{"formula": "Rb2GaVF6", "sg": "R-3m", "xc": "DFT-HSE06", "theoretical least direct gap [eV]": 3.67}
{"formula": "Ir2HfAl", "sg": "P4/mmm", "xc": "DFT-r2SCAN", "wavelength (dip in reflectance) [nm]": 630, "reflectance (dip in reflectance) [%]": 41}